DFT results

compound  case  theory  remark  Cu 2p3/2 CLS relative to the substrate component [eV]
bare Cu2O(111)  surface Cu atom (bonded to 2 H and O, and to C of the adsorbate; 0.6 Å below the adsorbate-free surface's top heavy atom) beside reacted AlMe2(OiPr) (split into C4H10AlO (on Cu and O) and CH3 (on O)), coverage 0.81 per nm²  PBEsol ΔSCF on r2SCAN+rVV10 geometries  its lab check passed, but had no case like this; another termination may be more stable; the surface is metastable, as it has a lower form; includes a rearrangement of the slab; other products may be lower; less sure for a transition metal in a compound  0.59